{"compound": "La8CoNiPt2", "space_group": "P2/m", "method": "r²SCAN", "calculated band gap Eg [eV]": 0.00}
{"compound": "ScIrPdAl", "space_group": "F-43m", "method": "r²SCAN", "compression modulus [GPa]": 173}